## Ir(acac)3 adsorbed on Ir(211) precovered with 5.5 NH per nm², 1.82 nm² cell, acac: acetylacetonate
rev-vdW-DF2 results
remark: the layer rearranges into a higher form than its reference, and a lower one may exist; the search may have missed a lower arrangement of the layer
shortest bond from adsorbate C to surface Ir: 2.14 Å
shortest bond from adsorbate O to surface Ir: 2.11 Å
longest C-C bond length within the adsorbate: 1.51 Å
longest Ir-O bond length within the adsorbate: 2.04 Å
longest C-O bond length within the adsorbate: 1.42 Å